Computed values

Sr₂CaAs₂ (space group P3̄m1, #164) / HSE06 / calculated VBM–CBM gap 1.09 eV
YBeF₅ (space group C2/c, #15) / HSE06 / calculated VBM–CBM gap 9.84 eV